First-principles data

At the rev-vdW-DF2 level, MoF6 on clean W(110) (molecular adsorption, coverage 0.88 nm⁻²) (remark: partly dissociated, with a bond stretched by over 18%; at best metastable, as a reacted form is lower in r2SCAN+rVV10) shows a shortest F_ads–W_surf bond distance of 2.04 Å.